Calculated properties

MnFeAl2 [Fm-3m], (110) surface, 6.1 Å film by WC -> net magnetization 1.03 Bohr magnetons per atom
AgGa2Al3 [C2/m], (010) surface, 8.7 Å film by HSE (remark: doubtful) -> DOS within ~0.2 eV of EF 0.239 states/eV per atom
KRhF6 [R-3], (11-20) surface, 3.7 Å film by HSE -> net magnetization 0.25 Bohr magnetons per atom
Ru3Sn7 [Im-3m], Fe substituting for Sn (7-fold site), 1 in 28 by r²SCAN -> cell parameter a 9.367 Å, ⟨dNN⟩ (dopant site, 7-fold coordination) 2.795 Å, change in average atomic volume -1.187 %